According to HSE, an O vacancy near the interface of m-HfO₂(001) on a-SiO₂ (depth 1.7 Å into m-HfO₂ measured from interface 2, 3 Hf neighbours) (remark: one site in one model; a metastable level; this method missed its lab check; includes rebonding) has a VBM-referenced vertical level of monoclinic HfO₂, charge -2 to -1 of 4.29 eV, an ionic relaxation energy in charge state -1 after a vertical transition from charge state -2 of 1.25 eV and a mass-weighted displacement ΔQ between charge states -1 and -2 of 11.3 amu^½ Å.